Calculated properties

* Si(100)-(2×1), with one H on each dimer atom, then modified (H replaced by I: 5.1 per nm²), recoil ejection of SiI from the surface, kick along the outward normal to the group SiI as a whole, which has 3 Si-Si bonds to the surface and whose Si lies 2.35 Å below the highest atom, 1.18 nm² cell at 0 K, one trajectory after a recoil of 28.13 eV: r2SCAN molecular dynamics gain in potential energy (at 8.91 fs) 0.89 eV, gain in potential energy (at 18.1 fs) 2.65 eV, gain in potential energy (at 27.41 fs) 4.26 eV, gain in potential energy (at 36.87 fs) 5.25 eV, gain in potential energy (at 46.49 fs) 6.07 eV, gain in potential energy (at 56.3 fs) 6.89 eV
* hydroxylated monoclinic HfO2(001), with 7.6 bridging OH per nm², then modified (OH replaced by Cl: 0.9 per nm²), recoil ejection of HfCl from the surface, kick along the outward normal to the group HfCl as a whole with ligands that it shared with its neighbours, which has 5 Hf-O and 1 Cl-Hf bonds to the surface and whose Hf lies 1.80 Å below the highest atom, 1.06 nm² cell at 0 K, one trajectory after a recoil of 18.21 eV: r2SCAN molecular dynamics (remark: may be off, as the trajectory didn't conserve energy well) gain in potential energy (at 140.8 fs) 12.26 eV, gain in potential energy (at 172.3 fs) 11.32 eV, gain in potential energy (at 205.3 fs) 11.12 eV, gain in potential energy (at 242.83 fs) 11.74 eV, gain in potential energy (at 283.3 fs) 11.51 eV, gain in potential energy (at 322.3 fs) 11.70 eV
* reconstructed OH-terminated amorphous SiO2 surface with 4.1 HF/nm² added, recoil ejection of SiF2(OH) from the surface, one run with SiF2(OH) recoiling as a unit at an initial 15.33 eV along the outward normal, bound to the surface by 1 Si–O bond, its Si starting 2.76 Å below the uppermost atom, 1.45 nm² supercell at 0 K: r2SCAN molecular dynamics (remark: a learned potential made the glass) gain in potential energy (at 131.8 fs) 12.15 eV, gain in potential energy (at 200.8 fs) 9.27 eV, gain in potential energy (at 271.3 fs) 11.35 eV, gain in potential energy (at 343.3 fs) 10.73 eV, gain in potential energy (at 418.3 fs) 10.68 eV, gain in potential energy (at 494.8 fs) 11.01 eV